* monoclinic HfO₂(1̄11) hydroxylated to 2.3 OH/nm² at terminal sites and 2.3 OH/nm² at bridging sites, tetrakis(dimethylamido)hafnium adsorbed on a full inhibitor layer of (dimethylamino)trimethylsilane (bound by SiMe3(NMe2) + H* → SiC3H9* + C2H7N; 3.1 per nm²), less one molecule per cell,, 1.31 nm² surface unit cell: rev-vdW-DF2//r2SCAN+rVV10 (remark: not checked against measurements; the reference layer relaxed to a lower form) energy of molecular adsorption, with negative values meaning bound -0.57 eV